Simulation summary

We ran PBEsol on Mg<sub>7</sub>S<sub>2</sub>Se<sub>3</sub>Te<sub>2</sub> (R3m, No. 160) and found that its hole mass (harmonic mean over directions) is 0.485 m_e.
When CoAg3C6As6 (P-31m) is calculated with PBEsol, the hole mass (harmonic mean over directions) is 1.097 m_e.
When VGe2I6 (C2/m) is calculated with rVV10, the hole mass (harmonic mean over directions) is 1.184 m_e, the shear modulus (Hill average) is 10.56 GPa, the Young's modulus (Hill average) is 27.04 GPa, the largest spin moment on one atom is 2.734 μB and the Poisson's ratio (Hill average) is 0.281.
We ran vdW-DF2 on ZnLi<sub>4</sub>N<sub>2</sub> (R-3m, No. 166) and found that its hole mass (harmonic mean over directions) is 1.274 m_e.
When BeCs<sub>4</sub>Sb<sub>2</sub> (R-3m, No. 166) is calculated with r2SCAN+D3(BJ)-ATM, the hole mass (harmonic mean over directions) is 1.376 m_e.
When TlNaS (P3m1, No. 156) is calculated with r2SCAN, the hole mass (harmonic mean over directions) is 0.818 m_e.
We ran PBEsol on Cd2Si3GeO10 (P-1) (remark: doubtful) and found that its hole mass (harmonic mean over directions) is 4.068 m_e.
When C<sub>5</sub>As<sub>4</sub> (R3c, No. 161) is calculated with rVV10, the hole mass (harmonic mean over directions) is 0.849 m_e, the shear modulus (Hill average) is 2.62 GPa, the Young's modulus (Hill average) is 7.15 GPa, the elastic constant C11 is 11.25 GPa and the elastic constant C12 is 8.54 GPa.
We ran vdW-DF-C09 on ordered ZrS<sub>1.25</sub>Se<sub>0.75</sub> (Pm, No. 6) and found that its hole mass (harmonic mean over directions) is 0.692 m_e.
When MgBeZn2Se4 (P3m1) is calculated with r2SCAN+D3(BJ)-ATM, the hole mass (harmonic mean over directions) is 0.452 m_e.
When NbTaCa<sub>4</sub>N<sub>6</sub> (C2, No. 5) is calculated with r2SCAN, the hole mass (harmonic mean over directions) is 0.572 m_e.
When Zn<sub>4</sub>CdTe<sub>4</sub>S (I-4, No. 82) is calculated with PBEsol, the hole mass (harmonic mean over directions) is 0.212 m_e, the shear modulus (Hill average) is 23.09 GPa, the Young's modulus (Hill average) is 60.38 GPa, the elastic constant C11 is 77.90 GPa and the elastic constant C12 is 36.28 GPa.
When SrSiAsP (I2<sub>1</sub>2<sub>1</sub>2<sub>1</sub>, No. 24) is calculated with r2SCAN+D3(BJ), the hole mass (harmonic mean over directions) is 0.358 m_e and the highest zone-centre vibration of the computed cell is 485.4 cm⁻¹.
When NaAsS2 (C2/c) is calculated with r2SCAN, the hole mass (harmonic mean over directions) is 1.022 m_e.
We ran WC on Li<sub>2</sub>CaBaP<sub>2</sub> (P-3m1, No. 164) and found that its hole mass (harmonic mean over directions) is 0.227 m_e.
When LiK<sub>2</sub>Sb (R3m, No. 160) is calculated with LDA, the hole mass (harmonic mean over directions) is 0.388 m_e.
We ran r2SCAN+SOC on ZrHfTl<sub>2</sub>S<sub>4</sub>Cl<sub>2</sub> (Pm, No. 6) (remark: doubtful) and found that its hole mass (harmonic mean over directions) is 1.005 m_e.
When CuLaBaS<sub>2</sub>Te (Cmcm, No. 63) is calculated with PBEsol+D3, the hole mass (harmonic mean over directions) is 0.525 m_e.
When Cd<sub>4</sub>ZnS<sub>2</sub>Se<sub>3</sub> (Imm2, No. 44) is calculated with PBEsol, the hole mass (harmonic mean over directions) is 0.205 m_e.
When GaAl<sub>2</sub>As<sub>2</sub>Bi (Cm, No. 8) is calculated with r2SCAN (remark: doubtful), the hole mass (harmonic mean over directions) is 0.114 m_e.
When WZrBaO<sub>6</sub> (P312, No. 149) is calculated with MS1, the hole mass (harmonic mean over directions) is 1.191 m_e.
When HgYO<sub>6</sub>I (P312, No. 149) is calculated with r2SCAN+D3(BJ), the hole mass (harmonic mean over directions) is 2.353 m_e.
When RbCsTe (F-43m, No. 216) is calculated with PBEsol (remark: doubtful), the hole mass (harmonic mean over directions) is 1.920 m_e.
When ScNaTe2 (P-3m1) is calculated with vdW-DF2, the hole mass (harmonic mean over directions) is 0.303 m_e, the shear modulus (Hill average) is 18.28 GPa, the Young's modulus (Hill average) is 45.80 GPa, the elastic constant C11 is 65.77 GPa and the elastic constant C12 is 23.33 GPa.